Calculations on the (11-20) surface plane of YLuO3 (P3m1, #156) (7.3 Å film) with GGA-PBE yield a surface energy of 1.36 J/m². With non-SCC DFTB (tight binding), we obtain for the (110) surface plane of β-cristobalite SiO2 (I-42d, #122) (5.3 Å film) a surface energy of 1.25 J/m². In the lab, SiO2 (phase not stated) shows a mean surface energy of 0.287 J/m² (surface free energy in vacuo). With vdW-DF-cx, we obtain for the (010) surface plane of PtPdGeSi (Pmc2_1, #26) (18.5 Å film) (remark: doubtful: it includes the strain energy of another functional's geometry) a surface energy of 2.09 J/m². Calculations on the (11-20) surface of PdTe2 (P-3m1) (10.1 Å film) with r²SCAN (remark: doubtful: it includes the strain energy of another functional's geometry) yield a surface energy of 0.64 J/m². Calculations on the (11-20) surface of hcp Rh (P63/mmc) (8.2 Å film) with MEAM (force field) yield a surface energy of 2.89 J/m². With GGA-PBEsol, we obtain for the (10-10) surface plane of NiAs-type NiBi (14.2 Å film) a surface energy of 0.86 J/m². With GGA-PBEsol, we obtain for the (010) surface plane of CdHgZn2S4 (Cm, #8) (5.9 Å film) a surface energy of 0.36 J/m². Calculations on the (100) surface plane of alpha-ThSi2-type LaSi2 (I4_1/amd, #141) (4.3 Å film) with GGA-PBEsol yield a surface energy of 1.18 J/m². With r2SCAN+SOC, we obtain for the (11-20) surface plane of Ag3In (P-6m2, #187) (6.1 Å film) (remark: doubtful: it includes the strain energy of another functional's geometry) a surface energy of 0.70 J/m². With vdW-DF-C09, we obtain for the (10-10) surface plane of TaN (P6_3/mmc, #194) (5.0 Å film) (remark: doubtful: it includes the strain energy of another functional's geometry) a surface energy of 2.81 J/m². With GGA-PBEsol, we obtain for the (100) surface plane of Hf2GaSi (Pmn2_1, #31) (5.6 Å film) a surface energy of 2.16 J/m². Calculations on the (100) surface of Cd2HgTe3 (I-4m2) (7.1 Å film) with PET-OMAD-S+D3(BJ) (machine-learned potential) yield a surface energy of 0.46 J/m². With PET-MAD-S 1.6 (machine-learned potential), we obtain for the (10-10) surface plane of MoGe (P6/mmm, #191) (10.9 Å film) a surface energy of 2.23 J/m². Calculations on the (11-20) surface plane of NiAgIn3 (P3m1, #156) (9.3 Å film) with MACE-MPA-0 (machine-learned potential) yield a surface energy of 0.56 J/m². Calculations on the (10-10) surface plane of Cs2ClBr (R-3m, #166) (7.4 Å film) with GGA-PBEsol (remark: doubtful: it includes the strain energy of another functional's geometry) yield a surface energy of 0.18 J/m². With PET-MAD-S 1.6 (machine-learned potential), we obtain for the (100) surface plane of Mg2CaSn2S5 (I4/mmm, #139) (6.0 Å film) a surface energy of 0.78 J/m². Calculations on the (001) surface plane of Ga2PAs (C2/m, #12) (13.4 Å film) with LDA (remark: doubtful: it includes the strain energy of another functional's geometry) yield a surface energy of 1.08 J/m². With LDA, we obtain for the (010) surface of CdZnO2 (Cm) (5.1 Å film) (remark: doubtful: it includes the strain energy of another functional's geometry) a surface energy of 1.21 J/m². With AM05, we obtain for the (001) surface plane of PtCuAl2 (P2_1, #4) (14.5 Å film) (remark: doubtful: it includes the strain energy of another functional's geometry) a surface energy of 1.56 J/m². With GGA-PBE, we obtain for the (11-20) surface plane of GaAlN2 (P3m1, #156) (4.7 Å film) (remark: doubtful: it includes the strain energy of another functional's geometry) a surface energy of 2.08 J/m². With GGA-PBE, we obtain for the (110) surface of RhPd (P4/mmm) (9.6 Å film) (remark: doubtful: it includes the strain energy of another functional's geometry) a surface energy of 2.00 J/m². With GGA-PBEsol, we obtain for the (110) surface plane of argutite (GeO2) (15.6 Å film) a surface energy of 1.06 J/m². Calculations on the (110) surface plane of LiRh2As (Fm-3m, #225) (10.3 Å film) with r²SCAN yield a surface energy of 1.02 J/m². With WC, we obtain for the (010) surface plane of AgGaAsBr (Cc, #9) (8.3 Å film) (remark: doubtful: it includes the strain energy of another functional's geometry) a surface energy of 0.22 J/m².